First-principles data

Formula	System	Functional	Remark	Result
non-crystalline In–Ga–Zn oxide with [In]:[Ga]:[Zn] = 3:1:2	O atom (neighbours Ga at 1.91 Å (which has 4 O), In at 2.14 Å (5 O), In at 2.14 Å (5 O); 2.58 Å from the defect) at an O vacancy (charge +2; the missing O was bonded to 3 In; nearest metals In at 2.1 Å, In at 2.2 Å, In at 2.6 Å, In at 2.7 Å and Zn at 3.6 Å)	LAK on r2SCAN geometries	such values missed their lab check; a learned potential made the glass; the sign means little, as η is near 1	C_Q (e²qQ/h) of ¹⁷O -4.47 MHz; asymmetry ηQ of the quadrupole coupling tensor 0.90
non-crystalline In–Ga–Zn oxide with [In]:[Ga]:[Zn] = 1:3:6	O atom (bonded to 1 Ga and 2 Zn; 3.04 Å from the defect) at interstitial H (charge +1; as a hydroxyl; nearest metals Zn at 2.5 Å, Zn at 2.5 Å, In at 2.7 Å, Ga at 2.9 Å and Zn at 3.0 Å)	r²SCAN	such values missed their lab check; a learned potential made the glass; the structure isn't a minimum in HSE06	C_Q (e²qQ/h) of ¹⁷O 4.14 MHz; asymmetry ηQ of the quadrupole coupling tensor 0.02
amorphous oxide of In and Zn in the atomic ratio 1:3	O atom (bonded to 1 In and 3 Zn; 2.62 Å from the defect) at an O vacancy (charge +2; the missing O was bonded to 2 In and 2 Zn; nearest metals In at 2.1 Å, Zn at 2.6 Å, Zn at 2.6 Å, In at 2.7 Å and Zn at 3.2 Å)	r²SCAN	such values missed their lab check; a learned potential made the glass; includes a lasting rearrangement of the glass	C_Q (e²qQ/h) of ¹⁷O 2.61 MHz; asymmetry ηQ of the quadrupole coupling tensor 0.12
amorphous In-Ga-Zn oxide (In:Ga:Zn = 5:1:3)	O atom (bonded to 3 In; 2.89 Å from the defect) at an O vacancy (charge 0; the missing O was bonded to 1 Ga and 2 Zn; nearest metals Ga at 1.6 Å, Zn at 1.7 Å, Zn at 1.8 Å, In at 3.0 Å and Ga at 3.4 Å)	r²SCAN	such values missed their lab check; a learned potential made the glass	C_Q (e²qQ/h) of ¹⁷O 5.91 MHz; asymmetry ηQ of the quadrupole coupling tensor 0.51
non-crystalline In–Ga–Zn oxide with [In]:[Ga]:[Zn] = 1:1:4	O atom (bonded to 4 Zn; 3.50 Å from the defect) at an O vacancy holding two H (charge +2; as one H on metal and a hydroxyl; the missing O was bonded to 1 In and 3 Zn; nearest metals Zn at 1.9 Å, Zn at 2.0 Å, Zn at 2.4 Å, In at 2.6 Å and Ga at 3.1 Å)	r²SCAN	such values missed their lab check; a learned potential made the glass	C_Q (e²qQ/h) of ¹⁷O -3.61 MHz; asymmetry ηQ of the quadrupole coupling tensor 0.63
non-crystalline In–Ga–Zn oxide with [In]:[Ga]:[Zn] = 2:1:1	O atom (bonded to 1 In, 1 Ga and 1 Zn; 3.54 Å from the defect) at interstitial H (charge +1; as a hydroxyl; nearest metals Zn at 2.4 Å, Ga at 2.5 Å, In at 2.6 Å, In at 2.7 Å and In at 2.7 Å)	HSE06 on r2SCAN geometries	such values missed their lab check; a learned potential made the glass	C_Q (e²qQ/h) of ¹⁷O 6.58 MHz
amorphous InGaZnO4	O atom (bonded to 2 In and 1 Ga; 3.79 Å from the defect) at an O vacancy (charge +2; the missing O was bonded to 2 In and 1 Zn; nearest metals In at 1.9 Å, In at 2.3 Å, Zn at 2.4 Å, Ga at 3.4 Å and Ga at 3.5 Å)	HSE06 on r2SCAN geometries	such values missed their lab check; a learned potential made the glass; includes a lasting rearrangement of the glass	C_Q (e²qQ/h) of ¹⁷O 6.46 MHz
amorphous In-Ga oxide (In:Ga = 1:5)	O atom (bonded to 3 Ga; 2.64 Å from the defect) at an O vacancy (charge +2; the missing O was bonded to 3 Ga; nearest metals Ga at 2.0 Å, Ga at 2.2 Å, Ga at 2.3 Å, Ga at 3.2 Å and Ga at 3.9 Å)	HSE06 on r2SCAN geometries	such values missed their lab check; a learned potential made the glass	C_Q (e²qQ/h) of ¹⁷O 6.65 MHz
amorphous In-Ga-Zn oxide (In:Ga:Zn = 3:1:1)	O atom (bonded to 2 In and 1 Zn; 3.21 Å from the defect) at an O vacancy (charge +2; the missing O was bonded to 2 In and 2 Zn; nearest metals Zn at 2.2 Å, In at 2.4 Å, In at 2.5 Å, Zn at 2.7 Å and Ga at 3.4 Å)	HSE06 on r2SCAN geometries	such values missed their lab check; a learned potential made the glass	C_Q (e²qQ/h) of ¹⁷O 4.44 MHz
amorphous oxide of In and Ga in the atomic ratio 3:1	O atom (bonded to 3 In; 3.78 Å from the defect) at interstitial H (charge +1; as a hydroxyl; nearest metals In at 2.6 Å, In at 2.6 Å, Ga at 2.8 Å, In at 2.8 Å and In at 3.2 Å)	LAK on r2SCAN geometries	such values missed their lab check; a learned potential made the glass; includes a lasting rearrangement of the glass	C_Q (e²qQ/h) of ¹⁷O -3.46 MHz
non-crystalline In–Ga–Zn oxide with [In]:[Ga]:[Zn] = 5:1:6	O atom (bonded to 2 In and 2 Zn; 2.83 Å from the defect) at interstitial H (charge -1; as a hydroxyl; nearest metals Zn at 2.4 Å, Zn at 2.5 Å, In at 2.6 Å, In at 2.6 Å and In at 3.1 Å)	HSE06 on r2SCAN geometries	such values missed their lab check; a learned potential made the glass; it may ionize in a larger cell; metals trap two of the electrons, and in HSE06 such forms are almost never as stable as charge +1; includes a lasting rearrangement of the glass	C_Q (e²qQ/h) of ¹⁷O -3.94 MHz
non-crystalline In–Ga–Zn oxide with [In]:[Ga]:[Zn] = 1:3:2	O atom (of a hydroxyl; neighbours Ga at 1.99 Å (which has 5 O), Ga at 2.00 Å (4 O), In at 2.44 Å (6 O); H at 0.970 Å; 0.97 Å from the defect) at interstitial H (charge +1; as a hydroxyl; nearest metals Ga at 2.5 Å, Ga at 2.6 Å, In at 2.9 Å, In at 3.3 Å and Zn at 3.5 Å)	LAK on r2SCAN geometries	such values missed their lab check; a learned potential made the glass	C_Q (e²qQ/h) of ¹⁷O -6.75 MHz; asymmetry ηQ of the quadrupole coupling tensor 0.28
amorphous oxide of Ga and Zn in the atomic ratio 2:1	O atom (bonded to 1 Ga and 3 Zn; 3.45 Å from the defect) at an O vacancy holding one H (charge -1; as H on metal; the missing O was bonded to 2 Ga and 2 Zn; nearest metals Ga at 1.1 Å, Ga at 1.7 Å, Zn at 2.5 Å, Ga at 3.2 Å and Zn at 3.4 Å)	HSE06 on r2SCAN geometries	such values missed their lab check; a learned potential made the glass; metals trap two of the electrons, and in HSE06 such forms are almost never as stable as charge +1; includes a lasting rearrangement of the glass; the sign means little, as η is near 1	C_Q (e²qQ/h) of ¹⁷O 3.79 MHz
amorphous In-Ga-Zn oxide (In:Ga:Zn = 10:1:1)	O atom (bonded to 4 In; 2.26 Å from the defect) at an O vacancy holding two H (charge +2; as one H on metal and a hydroxyl; the missing O was bonded to 4 In; nearest metals In at 2.1 Å, In at 2.2 Å, In at 2.3 Å, In at 2.3 Å and In at 3.4 Å)	HSE06 on r2SCAN geometries	such values missed their lab check; a learned potential made the glass	C_Q (e²qQ/h) of ¹⁷O 2.76 MHz
amorphous Ga2O3	O atom (bonded to 4 Ga; 2.96 Å from the defect) at an O vacancy holding one H (charge -1; as H on metal; the missing O was bonded to 3 Ga; nearest metals Ga at 1.6 Å, Ga at 1.6 Å, Ga at 2.1 Å, Ga at 3.3 Å and Ga at 3.4 Å)	HSE06 on r2SCAN geometries	such values missed their lab check; a learned potential made the glass; metals trap two of the electrons, and in HSE06 such forms are almost never as stable as charge +1	C_Q (e²qQ/h) of ¹⁷O 1.29 MHz
non-crystalline In–Ga–Zn oxide with [In]:[Ga]:[Zn] = 1:1:2	O atom (bonded to 2 Ga and 1 Zn; 3.48 Å from the defect) at an O vacancy holding two H (charge 0; as two H on metals; the missing O was bonded to 3 In and 1 Zn; nearest metals In at 2.1 Å, Zn at 2.3 Å, In at 2.5 Å, In at 2.6 Å and Zn at 3.4 Å)	HSE06 on r2SCAN geometries	such values missed their lab check; a learned potential made the glass; includes a lasting rearrangement of the glass	C_Q (e²qQ/h) of ¹⁷O 5.46 MHz